Calculations on Al6Re (Cmcm) (stoichiometric crystal) with RPBE + transition-state theory with r2SCAN vibrations (remark: the same calculation in r2SCAN missed its lab check on diffusion in compounds; a lower path may exist) yield a Arrhenius activation energy at 300 °C of the net-transport (not tracer) diffusivity of whole formula units (along a) of 3.83 eV, a log10 of the net-transport (not tracer) diffusivity of whole formula units in cm²/s at 100 °C (along a) of -49.7, a log10 of the net-transport (not tracer) diffusivity of whole formula units in cm²/s at 300 °C (along a) of -31.7 and a log10 of the net-transport (not tracer) diffusivity of whole formula units in cm²/s at 400 °C (along a) of -26.7. Calculations on molybdenum disilicide (MoSi₂) (I4/mmm, no. 139) (0.2 at.% excess Mo) with PBEsol + transition-state theory with r2SCAN vibrations (remark: the same calculation in r2SCAN missed its lab check on diffusion in compounds; may not be converged with the cell's size; a lower path may exist) yield a Arrhenius activation energy at 300 °C of the net-transport (not tracer) diffusivity of whole formula units (in the basal plane) of 1.56 eV, a log10 of the net-transport (not tracer) diffusivity of whole formula units in cm²/s at 100 °C (in the basal plane) of -24.2, a log10 of the net-transport (not tracer) diffusivity of whole formula units in cm²/s at 300 °C (in the basal plane) of -16.8 and a log10 of the net-transport (not tracer) diffusivity of whole formula units in cm²/s at 400 °C (in the basal plane) of -14.7.